First-principles data

V_O near the a-ZrO2/a-Al2O3 interface, in the amorphous Al2O3, 0.1 Å away from interface 1 | r2SCAN (remark: one site in one model; one charge is only metastable; the glass itself may hold the carrier; the defect moves or rebonds away from this site; the same calculation in HSE06 missed its lab check) | E(+1/-1) − EV, with EV of amorphous ZrO2: 4.21 eV
amorphous In-Ga-Zn oxide (In:Ga:Zn = 1:3:6), O atom (bonded to 3 Zn; 3.45 Å from the defect) at an O vacancy holding two H (charge +2; as one H on metal and a hydroxyl; the missing O was bonded to 2 Ga and 1 Zn; nearest metals Ga at 1.8 Å, Ga at 1.9 Å, Zn at 2.6 Å, Zn at 3.2 Å and Ga at 3.4 Å) | LAK on r²SCAN geometries (remark: such values missed their lab check; a learned potential made the glass) | ¹⁷O quadrupolar coupling constant C_Q: 3.68 MHz